DFT results

[r²SCAN+rVV10] monoclinic KCeSiS4 [P2_1]: heat of formation = -1.66 eV/atom
[r²SCAN+rVV10] monoclinic Mg3PoSe2 [Cc]: heat of formation = -1.19 eV/atom
[DFT-r2SCAN] monoclinic Na2Li2IrO4 [C2/m]: heat of formation = -1.56 eV/atom
[r²SCAN+U] RbKNpBr6 [P-31c]: heat of formation = -1.83 eV/atom